{"formula": "clean Mo(110)", "case": "band of the umbrella of CH3 bonded to three Mo (mixed with the antisymmetric deformation of CH3 bonded to three Mo; one mode per cell) at the reacting site after the step AlMe2(OiPr) → AlMe(OiPr)* + Me*, computational cell 1.1 nm² in area", "xc": "r2SCAN+rVV10", "remark": "such values missed their lab check in r2SCAN+rVV10; the product may have lower forms", "harm. freq. [1/cm]": 1252, "harmonic wavenumber after deuteration (H → D) [1/cm]": 925}
{"formula": "Ia-3 In2O3 containing 1.9×10²¹ Ce atoms/cm³ in place of 6.25% of the In atoms", "case": "charge-neutral periodic doping, site bonded to 6 oxygen atoms, cell fixed to the undoped r2SCAN lattice, dopant site symmetry 2, no spin-orbit interaction", "xc": "TASK on r2SCAN geometries", "remark": "not checked against measurements; another form is close in energy, and other methods may prefer it; dopant states pin the Fermi level, so the carrier count is an estimate", "band velocity relative to the undoped band's (corrected for the array's band folding, conduction band, at the level that 0.5 electrons per dopant would reach)": 0.94, "spectral weight kept by the unfolded band (conduction band, at the level that 0.5 electrons per dopant would reach) [%]": 85, "share of the band on Ce (conduction band, at the level that 0.5 electrons per dopant would reach) [%]": 7.2, "share of the band on the replaced atom before doping (conduction band, at the level that 0.5 electrons per dopant would reach) [%]": 3.5}
{"formula": "monoclinic HfO2(010) between W(110) electrodes with 5.6 more O per nm²", "case": "O atom (bonded to 1 Hf at 2.06 Å and 3 W at 2.08 to 2.19 Å; 2.9 Å from the defect's centre; 1.3 Å outside the electrode's outer plane) at C on O's site (1.5 Å outside the electrode's outer plane) in a stack", "xc": "PBEsol ΔSCF on r2SCAN geometries", "remark": "atoms' shifts narrowly missed their lab check; one small model of the interface", "ΔBE (O 1s, same atom, with defect minus without) [eV]": 0.10, "O 1s binding-energy shift excluding final-state screening, vs. the same atom with no defect [eV]": 0.18, "final-state term of ΔE_B(O 1s) relative to the same atom in the defect-free model [eV]": -0.08}
{"formula": "monoclinic HfO2", "sg": "P2_1/c", "case": "Tc on the Hf site, charge -2, spin 1/2, about C1 symmetry, nucleus: O with 3 Hf at 2.08 to 2.12 Å, 2.66 Å from the atom with the most spin", "xc": "DD-PBE0 on HSE06 geometries", "¹⁷O Fermi contact term [MHz]": -33.2, "anisotropic ¹⁷O hyperfine coupling constant b (A∥ = a + 2b) [MHz]": -5.75, "electric quadrupole interaction constant eQV_zz/h of O-17 [MHz]": 1.50, "atomic spin population (Voronoi partitioning) [electrons]": 0.042}
{"formula": "Ti(C6H6)2(g) + 9 AlH(CH3)2(g) = Al3Ti(s) + 6 Al(CH3)3(g) + 2 C6H6(g) + (9/2) H2(g)", "xc": "rev-vdW-DF2", "remark": "this method missed its lab check, putting depositions too far uphill", "electronic energy change of the reaction, ΔE [eV]": -5.55, "Gibbs free energy of reaction at 200 °C and 1 bar partial pressure of each gas [eV]": -5.88, "Gibbs free energy of reaction at 300 °C and 1 bar partial pressure of each gas [eV]": -6.00, "Gibbs free energy of reaction at 400 °C and 1 bar partial pressure of each gas [eV]": -6.11}
{"formula": "F_O in amorphous In-Ga-Zn-O (In:Ga:Zn = 1:3:6)", "case": "O site originally coordinated by two Ga at 1.82 and 1.83 Å and one Zn at 1.98 Å", "xc": "HISS", "remark": "a learned potential made the glass; not checked against measurements; one site in one model", "Fermi level, counted upwards from the conduction band minimum, at which the ion takes two electrons and parts into a neutral O vacancy and a distant ion (charge +1) [eV]": -0.32}
{"formula": "wurtzite AlN", "case": "calcium atom occupying an aluminum lattice site paired with a titanium atom occupying an aluminum lattice site (Ca_Al–Ti_Al), charge -1, spin 1/2, about Cs symmetry, nucleus: Ti with 4 N at 1.90 to 2.05 Å, part of the defect and with the most spin", "xc": "HSE06", "remark": "not checked against measurements", "C_Q(⁴⁷Ti) [MHz]": 27.5, "EFG asymmetry parameter η": 0.68}
{"formula": "coherent epitaxial Si0.75Ge0.25 film on Si(001)", "case": "Si atom (bonded to 3 Si at 2.35 to 2.40 Å; 2.1 Å from the defect's centre; 7.6 Å into the Si from the other interface) at a Si vacancy (charge -1; spin moment 1 μB; 7.5 Å into the Si from the interface) in a stack", "xc": "PBEsol ΔSCF on HSE06 geometries", "remark": "atoms' shifts narrowly missed their lab check; one small model of the interface; the frozen core made Si's shifts 12% too large in test molecules", "Si 2p binding-energy shift excluding final-state screening, vs. the same atom with no defect [eV]": -0.39}
{"formula": "silicon (amorphous, hydrogenated, 10 at.% H, cell formula H12Si108)", "case": "reaction Si-Si + HCl → Si-Cl + H-Si of one molecule with one Si-Si bond, local geometry of one bond chosen for a low-lying saddle point: length 2.33 Å, target Si attached to 4 Si, departing Si attached to 4 Si at 89°, 111° and 134° relative to the bond", "xc": "r2SCAN on r2SCAN+rVV10 geometries", "remark": "barely checked against measurements; a learned potential made the glass; other bonds change too; some cells of the glass have a lower form; probably about 0.2 eV too low, to judge by coupled cluster on molecules", "TS energy (relative to the isolated molecule and bare glass) [eV]": 0.50}
{"formula": "anatase (TiO2)", "case": "bismuth atom occupying a titanium lattice site (Bi_Ti), charge 0, spin 1/2, about D2d symmetry, nucleus: Bi with 6 O at 2.11 to 2.18 Å, part of the defect and with the most spin", "xc": "r2SCAN on HSE06 geometries", "remark": "this charge is never the stable one; the isotropic part lacks core polarization", "isotropic hyperfine constant a_iso of bismuth-209 [MHz]": 27429, "b for ²⁰⁹Bi (A∥ = a + 2b) [MHz]": -5.75}
{"formula": "an extra B atom in amorphous Ta40W35Si25", "case": "relaxed from the largest voids, mean over sites", "xc": "PBEsol on r2SCAN geometries", "remark": "the same calculation in r2SCAN missed its lab check; a learned potential made the glass; the glass settled further at some sites; single hops understate the barrier to diffusion", "minimum single-hop barrier [eV]": 0.94, "saddle-point energy of the lowest-barrier hop relative to bulk B [eV]": 0.32}
{"formula": "rutile GeO2", "case": "arsenic atom occupying a germanium lattice site (As_Ge), net magnetization 1 μB (q = 0), 0 μB (q = -1)", "xc": "r²SCAN", "remark": "one charge is never the lowest (negative U); one charge would lose its carrier to a band; from an extrapolated curve; such barriers missed their lab check, and real ones can be far lower", "electron capture barrier from Marcus theory (initial charge state 0) [eV]": 0.25, "ΔE_b for h⁺ capture (Marcus), initial charge state -1 [eV]": 0.81}